Q: What does HSE give for the Li₃Bi (0001) surface (space group P6₃/mmc) (film 12.7 angstroms in thickness)?
A: The ionization energy is 3.26 eV.
As measured, Li3Bi (Fm-3m) has an ionisation energy of 3.6 eV (photoemissive threshold).

Q: What does GGA-PBE give for the (010) surface of In2GaAlAs4 (space group Cm) (4.2 Å film)?
A: The ionization energy is 5.13 eV.

Task: estimate the GGA-PBEsol result for the Sc₂O₃ (0001) surface (space group R3̄c) (film 4.8 angstroms in thickness).
Answer: ionization energy 3.98 eV

Q: What does HSE give for a 2D slab of Janus SnSSe (space group P3m1) (thickness 1 layer) (remark: doubtful)?
A: The ionization energy is 6.52 eV.

Task: estimate the HSE03 result for a sheet of GaS.
Answer: ionization energy 6.60 eV

Task: estimate the PW91 result for a film with its surfaces parallel to the (112̄0) planes of ordered In₀.₅Ga₀.₅N (thickness ≈ 8 Å, indices referred to the ordered cell, Bi substituted for the outermost In).
Answer: ionization energy 4.67 eV

Task: estimate the HSE result for the Li₂PdH₄ (1 0 1) surface (space group I4/mmm) (film 7.4 angstroms in thickness).
Answer: ionization energy 6.28 eV

Q: What does HSE06@PBE give for a 2D slab of ordered GaTe₀.₅Se₀.₅ (space group P6₃mc) (3-layer-thick film) (remark: doubtful)?
A: The ionization energy is 4.83 eV.

Q: What does rev-vdW-DF2 give for a sheet of GeI2 (space group R-3m) (3 layers)?
A: The ionization energy is 5.95 eV.

Task: estimate the r²SCAN+rVV10 result for the (11-20) surface of Zn4SSe2Te (space group P3m1) (10.2 Å film).
Answer: ionization energy 5.65 eV

Task: estimate the MS2 result for a sheet of AlBN2.
Answer: ionization energy 5.45 eV

Q: What does rSCAN give for the tetragonal AgGaS₂ (1 1 0) surface (film 12.0 angstroms in thickness)?
A: The ionization energy is 6.30 eV.

Task: estimate the r²SCAN result for the AgBiPI (112̄0) surface (space group R3m) (film 8.1 angstroms in thickness).
Answer: ionization energy 5.06 eV

Q: What does HSE06@PBE give for the chalcopyrite MgSiN₂ (1 1 0) surface (space group I4̄2d) (film 8.1 angstroms in thickness)?
A: The ionization energy is 6.24 eV.

Task: estimate the HSE06@PBE result for the ordered Cs₀.₅K₀.₅F (1 1 0) surface (space group P4/mmm) (film 5.7 angstroms in thickness).
Answer: ionization energy 6.81 eV

Q: What does PW91 give for the (110) surface of chalcopyrite CdGeAs2 (space group I-42d) (4.3 Å film)?
A: The ionization energy is 5.22 eV.

Task: estimate the HSE result for a 2D slab of BiSb₃Te₆ (space group Cm) (2-layer-thick film).
Answer: ionization energy 4.88 eV

Task: estimate the r²SCAN+rVV10 result for the InGaS₃ (1 1 0) surface (space group C2/m) (film 11.0 angstroms in thickness).
Answer: ionization energy 5.76 eV

Task: estimate the GGA-PBE result for the ZnSiN₂ (112̄0) surface (space group P3m1) (film 4.6 angstroms in thickness).
Answer: ionization energy 5.54 eV

Task: estimate the HSE06@PBE result for a sheet of SnGeSe2 (space group Pmc21) (4 layers) (remark: doubtful: the step to a band edge, which was taken from another method's bands, may not hold here).
Answer: ionization energy 4.98 eV

Task: estimate the HSE06@PBE result for the (11-20) surface of Zn2SeTe (space group R3m) (6.2 Å film).
Answer: ionization energy 5.94 eV

Task: estimate the GGA-PBE result for the (11-20) surface of MgCdTe2 (space group R3m) (11.6 Å film).
Answer: ionization energy 5.53 eV

Q: What does LDA give for a 2D slab of 1T-PtSSe (2-layer-thick film) (remark: doubtful)?
A: The ionization energy is 4.88 eV.

Task: estimate the LAK result for the AlTaO₄ (1 1 0) surface (space group C2/m) (film 7.2 angstroms in thickness).
Answer: ionization energy 7.58 eV